Relaxed structures from a DFT study of a free-standing (010) film of 6 cation layers cut from polar orthorhombic (Pca21) ZrO2; polar axis c, with 3 H2O taken up on each face per 27 Å² cell

They can include metastable forms, forms that only their symmetry keeps from distorting, and reference structures, such as a clean host or a free molecule. Many lattices were held, and may come from another functional. Learned potentials proposed many of the starting structures, and made any amorphous part.

A film (12 H, 30 O and 12 Zr atoms), relaxed in r2SCAN+rVV10:
54
Lattice="5.0847 0 0 0 5.2732 0 0 0 34.6" pbc="T T F"
H 3.705 2.068 6.977
O 4.243 2.653 7.517
H 4.644 2.076 8.203
H 2.543 3.501 8.814
H 4.892 4.195 8.803
H 3.616 0.171 9.708
H 1.09 2.401 9.683
O 2.249 3.477 9.735
O 4.785 4.364 9.747
O 0.366 1.721 9.807
O 2.918 0.864 9.863
Zr 1.283 0.016 10.917
Zr 3.822 2.559 10.97
O 0.083 3.712 12.102
O 2.624 4.152 12.09
O 0.028 1.099 12.265
O 2.573 1.491 12.314
Zr 1.343 2.743 13.427
Zr 3.879 5.146 13.418
O 3.079 3.375 14.455
O 0.538 4.528 14.451
O 0.489 1.873 15.048
O 3.038 0.751 15.053
Zr 1.288 0.141 16.105
Zr 3.829 2.486 16.108
O 0.03 3.828 17.131
O 2.573 4.078 17.133
O 0.031 1.192 17.465
O 2.573 1.443 17.468
Zr 1.287 2.785 18.49
Zr 3.83 5.129 18.494
O 3.033 3.397 19.55
O 0.497 4.519 19.546
O 3.082 0.742 20.148
O 0.538 1.895 20.144
Zr 1.338 0.124 21.181
Zr 3.887 2.528 21.171
O 0.032 3.779 22.285
O 2.571 4.172 22.333
O 0.083 1.118 22.51
O 2.627 1.56 22.497
Zr 1.282 2.711 23.629
Zr 3.827 5.254 23.681
O 0.378 4.406 24.736
O 2.912 3.55 24.79
O 2.245 0.907 24.852
O 4.794 1.793 24.866
H 3.636 2.87 24.915
H 1.076 5.098 24.891
H 2.349 1.08 25.795
H 5.084 1.761 25.787
H 2.125 3.198 26.399
O 1.741 2.619 27.092
H 1.183 3.193 27.623

A film (12 H, 30 O and 12 Zr atoms), relaxed in r2SCAN+rVV10:
54
Lattice="5.0847 0 0 0 5.2732 0 0 0 33.3" pbc="T T F"
O 1.366 1.648 7.024
H 2.3 1.889 7.007
H 1.345 0.712 7.307
H 0.189 4.149 8.322
H 2.564 3.678 8.404
H 0.814 2.031 8.57
O 3.478 3.404 8.631
O 0.986 4.642 8.584
H 3.492 0.069 8.847
O 3.163 0.67 9.53
O 0.622 1.986 9.544
Zr 1.231 0.158 10.449
Zr 3.784 2.492 10.406
O 5.051 3.909 11.371
O 2.511 4.017 11.391
O 5.039 1.272 11.815
O 2.494 1.388 11.792
Zr 1.231 2.804 12.764
Zr 3.77 5.118 12.764
O 0.552 4.591 13.746
O 3.096 3.33 13.753
O 3.098 0.696 14.485
O 0.561 1.956 14.493
Zr 1.238 0.169 15.471
Zr 3.782 2.478 15.473
O 5.058 3.872 16.451
O 2.516 4.05 16.45
O 5.058 1.233 16.848
O 2.516 1.411 16.847
Zr 1.24 2.805 17.825
Zr 3.781 5.113 17.828
O 3.104 3.328 18.806
O 0.557 4.588 18.813
O 0.554 1.954 19.545
O 3.096 0.693 19.552
Zr 1.229 0.166 20.534
Zr 3.775 2.481 20.534
O 5.038 3.898 21.507
O 2.499 4.014 21.485
O 5.056 1.269 21.908
O 2.511 1.378 21.927
Zr 1.244 2.795 22.893
Zr 3.775 5.129 22.851
O 3.166 3.302 23.757
O 0.621 4.617 23.77
H 0.952 5.228 24.444
O 3.529 0.649 24.714
O 0.938 1.882 24.667
H 3.358 3.26 24.731
H 0.023 1.614 24.898
H 2.732 1.141 24.976
H 3.889 4.583 25.991
H 4.847 3.411 26.293
O 3.912 3.649 26.277

A film (12 H, 30 O and 12 Zr atoms), relaxed in r2SCAN+rVV10:
54
Lattice="5.0847 0 0 0 5.2732 0 0 0 34.8" pbc="T T F"
H 4.387 0.638 7.014
O 0.105 0.401 7.485
H 0.152 1.029 8.241
H 2.381 3.64 8.881
H 4.876 4.46 8.9
H 3.579 0.177 9.836
H 1.047 2.412 9.75
O 2.216 3.499 9.818
O 2.884 0.877 9.948
O 0.343 1.718 9.883
O 4.763 4.361 9.864
Zr 1.257 0.024 11.039
Zr 3.803 2.572 11.026
O 0.061 3.71 12.194
O 2.605 4.153 12.177
O 0 1.107 12.357
O 2.548 1.497 12.393
Zr 1.322 2.74 13.514
Zr 3.856 5.146 13.507
O 3.055 3.379 14.544
O 0.517 4.532 14.537
O 3.014 0.756 15.137
O 0.467 1.874 15.136
Zr 1.266 0.142 16.191
Zr 3.807 2.488 16.195
O 0.009 3.83 17.216
O 2.552 4.08 17.218
O 0.01 1.194 17.55
O 2.551 1.443 17.553
Zr 1.266 2.786 18.573
Zr 3.809 5.131 18.578
O 3.011 3.398 19.632
O 0.473 4.518 19.632
O 3.062 0.741 20.232
O 0.515 1.894 20.224
Zr 1.317 0.128 21.262
Zr 3.868 2.535 21.255
O 0.009 3.778 22.377
O 2.546 4.166 22.411
O 0.067 1.123 22.592
O 2.607 1.565 22.576
Zr 1.265 2.703 23.746
Zr 3.805 5.25 23.728
O 0.348 4.397 24.821
O 2.224 0.914 24.905
O 2.892 3.557 24.886
H 1.044 5.097 24.937
O 4.762 1.774 24.951
H 3.596 2.862 25.017
H 2.353 0.824 25.868
H 4.927 1.629 25.888
H 2.755 4.262 26.53
O 2.734 4.896 27.283
H 1.951 4.656 27.786
